When Ba5In6 in P-6m2 is calculated with r2SCAN, the d(log moment)/d(log volume) is 2.22 and the bulk modulus under hydrostatic loading is 26.8 GPa.